Computed values

ordered Ba0.5Sr0.5NiZnGe2 [C222] | DFT-PBEsol | formation energy per atom: -0.4 eV/atom
C5Ta2Ti2W [R3m], neutral vacancy on the carbon sublattice (next to 3 Ta and 3 W), 40 atoms per supercell | OFR2 | DOS near EF (about ±0.4 eV): 0.333 states/eV per atom
ordered Ga0.375Al0.625P0.625As0.375 [Cm], cadmium incorporated on the gallium sublattice (site 3 of 3), 1/6 substitution | DFT-PBEsol | calculated largest eigenvalue gap in the neighborhood of the Fermi level: 0.885 eV | calculated highest occupied to lowest unoccupied eigenvalue gap: 0.000 eV
Ca3GaIn2Mg3, (10-10)-oriented film, ≈14-Å-thick layer, indices in the ordered crystal's lattice basis | DFT (r2SCAN) (remark: doubtful) | DOS near EF (about ±0.2 eV): 0.537 states/eV per atom
Ge2Pd2Tb [I4/mmm] | DFT-PBEsol | lattice parameter a: 4.211 Å | c-axis length: 10.09 Å | crystal density: 9.595 g/cc | mean NN distance: 2.602 Å | shortest interatomic distance d_min: 2.416 Å
Sr6PdNi [P-31c], neutral Sr vacancy, 32-atom cell, from the pure elements | MACE-MPA-0 (machine-learned potential) | ΔEf: 1.7 eV
orthorhombic NiSe2 | r²SCAN+rVV10 | DOS near EF (about ±0.2 eV): 0.595 states/eV per atom
AsCoO4 [C2/m] | DFT (LDA) | electron effective mass: 1.05 m₀
L11 CuPt, molybdenum incorporated on the copper sublattice, 1/16 substitution | DFT-PBEsol | ΔE_sub: 0.6 eV
delta-Al3Pd2, hafnium incorporated on the aluminum sublattice (6-fold site), 1/27 substitution | DFT-PBEsol | DOS near EF (about ±0.4 eV): 0.244 states/eV per atom
CrLiSe2(10-10) surface [P-3m1], 9.5 Å slab | MS0 | magnetic moment per atom: 0.8 μB per atom
laitakarite (Bi4SSe2) | MS1 | DOS near EF (about ±0.4 eV): 0.148 states/eV per atom